DFT-r2SCAN run on monoclinic Mg₂Cd₄Zn₄TeS₉ (space group Cm), close pair finished: shortest distance between the two Te atoms = 4.034 Å